According to PET-OMat-S (machine-learned potential), Ga2 Mg1 S3 Te1 [P1] has a bulk modulus of 35 GPa.
At the WC level, Br2 Cl4 Cs2 Po1 [I4/mmm] shows a calculated band gap of 2.84 eV.
According to MACE-MPA-0 (machine-learned potential), Ba1 Cs1 Rb1 S4 Th1 [P2/m] (constrained to the CsRbThPbS4 lattice) has a lowest optical phonon at the zone centre (negative if imaginary) of 49.36 cm⁻¹.
At the DFT-HSE06 level, Sn1 W1 [I4/mmm] shows a calculated band gap of 0.00 eV.
At the MACE-MPA-0 (machine-learned potential) level, Ru2 Si2 Y1 [Fmmm] shows a highest zone-centre vibration of the computed cell of 373.9 cm⁻¹.
According to DFT-PBEsol, Cu4 Rh1 [I4/mmm] has a bulk modulus of 188 GPa.
At the HISS level, Fe1 Mn1 Pt4 Ti2 [Cmmm] shows a density of states within about 0.4 eV of the Fermi level of 0.261 states/eV per atom, a spin polarisation near the Fermi level of -9.09 %, a largest spin moment on one atom of 4.425 μB and an energy of mixing from TiFePt2 and TiMnPt2 in the I4/mmm structure of 4.346 meV/atom.
At the SCAN level, O3 Sn1 Ti1 [P21/m] (remark: doubtful) shows a mean electron effective mass of 3.51 m_e.